| Crystal | Symmetry | measured | Functional | Modulus of elasticity in shear [GPa] | Young's modulus of elasticity [GPa] | ν | Volumetric mass density [g/cc] | Inverse volume compressibility [GPa] | AU |
|---|---|---|---|---|---|---|---|---|---|
| monoclinic zinc tungsten oxide (ZnWO₄) | P2₁/c | ZnWO4 (wolframite, P2/c): density = 7.872 g/cm³ (298 K, X-ray diffraction), bulk modulus = 145 GPa | r2SCAN meta-GGA | 84.6 | 220 | 0.30 | 7.80 | 182 | 1.7 |